First-principles data

At the r2SCAN+rVV10 level, a C atom (in C5H7O2; bonded to 3 H and C; one of 2 alike) of reacted acetylacetone (enol) (split into C5H7O2 (on C and Si) and H (on C)) on adsorbate-free 4H-SiC(112̄0) surface (adsorbate coverage of 0.93 per nm²) (remark: other products may be lower) shows a C–H bond length of 1.09 angstrom, a r(C-C) of 1.51 angstrom and a z − z(top heavy atom of the adsorbate-free surface) of 3.2 angstrom.
According to r2SCAN ΔSCF on r2SCAN+rVV10 geometries, a surface Mg atom (bonded to 5 O, and to N of the adsorbate; 0.1 Å above the adsorbate-free surface's top heavy atom; one of 3 alike) beside intact adsorbed Hf(NEtMe)4 on clean MgO(100) (adsorbate coverage of 0.71 per nm²) (remark: its lab check passed, but had no case like this; its calibration, in a metal, may not carry over) has a Mg 2p3/2 core ionization energy (relative to the vacuum level of the surface with no adsorbate, calibrated using one experimental peak) of 53.60 eV.
According to r2SCAN, Sr on Hf's site next to Ta on Hf's site in HfZrO4 [Pc] (polar orthorhombic phase, Hf and Zr in alternate (001) planes, charge -1) (remark: such values missed their lab check, which had only other elements) has a Zr 3d EB(defective) − EB(pristine) in the initial-state picture for an atom 3.3 Å from the defect centre of -0.41 eV.
At the transition-state theory on r2SCAN+rVV10 level, the etch step (*Ge)(*GeH)2Ge• + C2F6(g) → (*Ge)(*GeH)2GeF + CF3(CF2)(g) (the dangling bond taking F from C2F6) on Ge(110):H (1 H per top Ge) (supercell cross-section 1.36 nm²) (remark: this method missed its lab check on barriers; semilocal DFT tends to lower or remove radicals' barriers) shows a log10(r/s⁻¹) for barrier crossing per vacant site from the gas at 1 Torr and 25 °C of -16.0, a log10(r/s⁻¹) for barrier crossing per vacant site from the gas at 1 Torr and 250 °C of -8.1, a log10(r/s⁻¹) for barrier crossing per vacant site from the gas at 1 Torr and 600 °C of -3.7, a common logarithm of the rate coefficient in s⁻¹ for crossing the barrier from the adsorbed state at 25 °C of -7.6 and a common logarithm of the rate coefficient in s⁻¹ for crossing the barrier from the adsorbed state at 250 °C of 1.2.
According to DD-PBE0, interstitial H in amorphous In-Mg oxide (In:Mg = 5:1) (145-atom sample no. 4) (remark: a learned potential made the glass; not checked against measurements) has a thermodynamic transition level (+1/-1) below EC (most favorable site per charge state, only hydride configurations at q = -1) of -0.87 eV and a +1/-1 transition level depth below the conduction band edge, from the global-minimum site of each charge state of -0.46 eV.
At the DD-PBE0 on HSE06 geometries level, the V_Ga-Si_Ga complex in zinc-blende GaP (charge 0, spin 1, about Cs symmetry, nucleus: P with 1 Si at 2.23 Å and 2 Ga at 2.38 Å, 3.69 Å from the atom with the most spin) (remark: rough, as it's sensitive to the k-mesh; the isotropic part lacks core polarization) shows an isotropic ³¹P hyperfine coupling constant of 46.8 MHz and a ³¹P anisotropic hyperfine coupling constant b (A∥ = a + 2b) of 10.2 MHz.
At the ωB97M-V/SMD//B3LYP-D4 level, the first transition state in the aqueous cleavage of the In-O bond of [In(OH)3-OSi(OH)3]⁻ (a cluster model of a silicate of In) by HF2⁻ (3 further explicit waters, etchant at 1 mol/L, a path on which the metal first binds the new group; at this point: In-F forms) (remark: continuum solvation is poor at so high a charge) shows a forming-bond In–F Wiberg index of 0.08.
According to r2SCAN+rVV10 with PBEsol's Born charges and ε∞, a (100)-oriented anatase TiO₂/GeO₂ superlattice (2 and 1 cation planes in turn, stress-free, space group Imma, the ideal anatase cell's axes, single domain at 0 K and fixed strain) (remark: this method missed its lab check) has a directionally averaged static relative permittivity εr of 27.7, an out-of-plane static relative permittivity of 30.0, a static dielectric tensor component εaa of 30.0, a static dielectric constant along b of 32.9 and a c-axis static dielectric constant of 20.3.